Calculated properties

Y₂InC (space group P6₃/mmc)
functional: DFT (r2SCAN)
plasma frequency ωp: 3.29 eV
root-mean-square Fermi velocity: 3.78 ×10⁵ m/s
ρλ: 28.9 ×10⁻¹⁶ Ω m²
minimum unscreened plasma frequency: 0.65 eV
highest plasma frequency ωp in any direction: 4.01 eV
figure of merit ρλ along the optimal transport axis: 20.8 ×10⁻¹⁶ Ω m²

ordered K₀.₅Li₀.₅AgCl₃ (space group P1)
functional: r²SCAN+rVV10
plasma frequency ωp: 0.57 eV
root-mean-square Fermi velocity: 1.99 ×10⁵ m/s
ρλ: 339 ×10⁻¹⁶ Ω m²
minimum unscreened plasma frequency: 0.33 eV
highest plasma frequency ωp in any direction: 0.86 eV
figure of merit ρλ along the optimal transport axis: 173 ×10⁻¹⁶ Ω m²

Zr₂Ga₃ (space group Fdd2)
functional: DFT (r2SCAN)
plasma frequency ωp: 3.31 eV
root-mean-square Fermi velocity: 4.08 ×10⁵ m/s
ρλ: 19.7 ×10⁻¹⁶ Ω m²
minimum unscreened plasma frequency: 2.58 eV
highest plasma frequency ωp in any direction: 4.09 eV
figure of merit ρλ along the optimal transport axis: 13.7 ×10⁻¹⁶ Ω m²

Bi₁₂NbO₂₀ (space group I23)
functional: DFT (r2SCAN)
plasma frequency ωp: 1.54 eV
root-mean-square Fermi velocity: 3.06 ×10⁵ m/s
ρλ: 66.7 ×10⁻¹⁶ Ω m²

Y₂Pd₃Zn₅ (space group C2/c)
functional: DFT (r2SCAN)
plasma frequency ωp: 2.89 eV
root-mean-square Fermi velocity: 3.88 ×10⁵ m/s
ρλ: 24.5 ×10⁻¹⁶ Ω m²
minimum unscreened plasma frequency: 2.58 eV
highest plasma frequency ωp in any direction: 3.33 eV
figure of merit ρλ along the optimal transport axis: 19.2 ×10⁻¹⁶ Ω m²

Sr₂PdPt₄As₃ (space group P-4m2)
functional: DFT (r2SCAN)
plasma frequency ωp: 3.93 eV
root-mean-square Fermi velocity: 5.11 ×10⁵ m/s
ρλ: 16.7 ×10⁻¹⁶ Ω m²
minimum unscreened plasma frequency: 2.89 eV
highest plasma frequency ωp in any direction: 4.36 eV
figure of merit ρλ along the optimal transport axis: 13.9 ×10⁻¹⁶ Ω m²

Ti₆Rh₅Pt (space group Immm)
functional: DFT (r2SCAN)
plasma frequency ωp: 4.51 eV
root-mean-square Fermi velocity: 3.60 ×10⁵ m/s
ρλ: 10.1 ×10⁻¹⁶ Ω m²
minimum unscreened plasma frequency: 3.95 eV
highest plasma frequency ωp in any direction: 5.41 eV
figure of merit ρλ along the optimal transport axis: 7.29 ×10⁻¹⁶ Ω m²

Ba₂Pd₅Cu₅ (space group Pmmm)
functional: DFT (r2SCAN)
plasma frequency ωp: 4.16 eV
root-mean-square Fermi velocity: 6.65 ×10⁵ m/s
ρλ: 19.6 ×10⁻¹⁶ Ω m²
minimum unscreened plasma frequency: 3.96 eV
highest plasma frequency ωp in any direction: 4.30 eV
figure of merit ρλ along the optimal transport axis: 18.2 ×10⁻¹⁶ Ω m²

HfAgGa (space group P-6m2)
functional: DFT (r2SCAN)
plasma frequency ωp: 4.46 eV
root-mean-square Fermi velocity: 5.32 ×10⁵ m/s
ρλ: 13.9 ×10⁻¹⁶ Ω m²
minimum unscreened plasma frequency: 3.74 eV
highest plasma frequency ωp in any direction: 5.64 eV
figure of merit ρλ along the optimal transport axis: 9.22 ×10⁻¹⁶ Ω m²

Ca₂YHfSb₄ (space group P2/m)
functional: r²SCAN+rVV10
plasma frequency ωp: 2.87 eV
root-mean-square Fermi velocity: 5.70 ×10⁵ m/s
ρλ: 36.1 ×10⁻¹⁶ Ω m²
minimum unscreened plasma frequency: 2.25 eV
highest plasma frequency ωp in any direction: 3.14 eV
figure of merit ρλ along the optimal transport axis: 29.6 ×10⁻¹⁶ Ω m²

Pd₂CuGe₄ (space group R-3m)
functional: DFT (r2SCAN)
plasma frequency ωp: 6.35 eV
root-mean-square Fermi velocity: 8.81 ×10⁵ m/s
ρλ: 11.3 ×10⁻¹⁶ Ω m²
minimum unscreened plasma frequency: 5.43 eV
highest plasma frequency ωp in any direction: 6.76 eV
figure of merit ρλ along the optimal transport axis: 10.1 ×10⁻¹⁶ Ω m²

Y₃MoC₃ (space group Cmcm)
functional: DFT (r2SCAN)
plasma frequency ωp: 2.00 eV
root-mean-square Fermi velocity: 2.78 ×10⁵ m/s
ρλ: 37.2 ×10⁻¹⁶ Ω m²
minimum unscreened plasma frequency: 1.12 eV
highest plasma frequency ωp in any direction: 2.96 eV
figure of merit ρλ along the optimal transport axis: 18.4 ×10⁻¹⁶ Ω m²

FeRu2Ir (space group Pnma)
functional: DFT (r2SCAN)
plasma frequency ωp: 3.17 eV
root-mean-square Fermi velocity: 2.45 ×10⁵ m/s
ρλ: 13.3 ×10⁻¹⁶ Ω m²
minimum unscreened plasma frequency: 2.73 eV
highest plasma frequency ωp in any direction: 3.83 eV
figure of merit ρλ along the optimal transport axis: 10.0 ×10⁻¹⁶ Ω m²

Mg₂RhGeSi (space group C2/m)
functional: DFT (r2SCAN)
plasma frequency ωp: 3.98 eV
root-mean-square Fermi velocity: 6.41 ×10⁵ m/s
ρλ: 21.1 ×10⁻¹⁶ Ω m²
minimum unscreened plasma frequency: 2.85 eV
highest plasma frequency ωp in any direction: 5.36 eV
figure of merit ρλ along the optimal transport axis: 12.8 ×10⁻¹⁶ Ω m²

Sr₂PdAmO₆ (space group P2₁/c)
functional: DFT (r2SCAN)
plasma frequency ωp: 0.31 eV
root-mean-square Fermi velocity: 1.51 ×10⁵ m/s
ρλ: 982 ×10⁻¹⁶ Ω m²
minimum unscreened plasma frequency: 0.18 eV
highest plasma frequency ωp in any direction: 0.41 eV
figure of merit ρλ along the optimal transport axis: 658 ×10⁻¹⁶ Ω m²

PtAg₂Ga₈ (space group C2/m)
functional: DFT (r2SCAN)
plasma frequency ωp: 5.25 eV
root-mean-square Fermi velocity: 8.29 ×10⁵ m/s
ρλ: 15.7 ×10⁻¹⁶ Ω m²
minimum unscreened plasma frequency: 4.56 eV
highest plasma frequency ωp in any direction: 5.98 eV
figure of merit ρλ along the optimal transport axis: 12.9 ×10⁻¹⁶ Ω m²

Ca₃Ni₄Si₄ (space group I-43m)
functional: DFT (r2SCAN)
plasma frequency ωp: 3.14 eV
root-mean-square Fermi velocity: 3.20 ×10⁵ m/s
ρλ: 17.1 ×10⁻¹⁶ Ω m²

MnRhPdGe (space group I-4m2)
functional: DFT (r2SCAN)
plasma frequency ωp: 3.74 eV
root-mean-square Fermi velocity: 4.53 ×10⁵ m/s
ρλ: 16.7 ×10⁻¹⁶ Ω m²
minimum unscreened plasma frequency: 2.17 eV
highest plasma frequency ωp in any direction: 4.32 eV
figure of merit ρλ along the optimal transport axis: 12.7 ×10⁻¹⁶ Ω m²

V₂Pd₃ (space group I4/mmm)
functional: DFT (r2SCAN)
plasma frequency ωp: 3.45 eV
root-mean-square Fermi velocity: 2.40 ×10⁵ m/s
ρλ: 11.9 ×10⁻¹⁶ Ω m²
minimum unscreened plasma frequency: 2.54 eV
highest plasma frequency ωp in any direction: 3.82 eV
figure of merit ρλ along the optimal transport axis: 9.65 ×10⁻¹⁶ Ω m²

BaLaSn (space group I4/mmm)
functional: DFT (r2SCAN)
plasma frequency ωp: 1.92 eV
root-mean-square Fermi velocity: 3.49 ×10⁵ m/s
ρλ: 49.6 ×10⁻¹⁶ Ω m²
minimum unscreened plasma frequency: 0.39 eV
highest plasma frequency ωp in any direction: 2.33 eV
figure of merit ρλ along the optimal transport axis: 33.7 ×10⁻¹⁶ Ω m²

DyMn2Si2 (space group I4/mmm)
functional: DFT (r2SCAN)
plasma frequency ωp: 3.34 eV
root-mean-square Fermi velocity: 4.26 ×10⁵ m/s
ρλ: 19.1 ×10⁻¹⁶ Ω m²
minimum unscreened plasma frequency: 3.21 eV
highest plasma frequency ωp in any direction: 3.59 eV
figure of merit ρλ along the optimal transport axis: 17.9 ×10⁻¹⁶ Ω m²

Hf₂RuSi₂ (space group C2/m)
functional: DFT (r2SCAN)
plasma frequency ωp: 2.68 eV
root-mean-square Fermi velocity: 3.62 ×10⁵ m/s
ρλ: 26.3 ×10⁻¹⁶ Ω m²
minimum unscreened plasma frequency: 2.23 eV
highest plasma frequency ωp in any direction: 3.08 eV
figure of merit ρλ along the optimal transport axis: 21.8 ×10⁻¹⁶ Ω m²

Zr₆NiSb₂ (space group P-62m)
functional: DFT (r2SCAN)
plasma frequency ωp: 3.09 eV
root-mean-square Fermi velocity: 3.22 ×10⁵ m/s
ρλ: 17.5 ×10⁻¹⁶ Ω m²
minimum unscreened plasma frequency: 1.65 eV
highest plasma frequency ωp in any direction: 4.83 eV
figure of merit ρλ along the optimal transport axis: 7.37 ×10⁻¹⁶ Ω m²

Ba₂AgRhO₆ (space group I4/m)
functional: DFT (r2SCAN)
plasma frequency ωp: 2.35 eV
root-mean-square Fermi velocity: 3.92 ×10⁵ m/s
ρλ: 36.8 ×10⁻¹⁶ Ω m²
minimum unscreened plasma frequency: 0.57 eV
highest plasma frequency ωp in any direction: 2.85 eV
figure of merit ρλ along the optimal transport axis: 25.2 ×10⁻¹⁶ Ω m²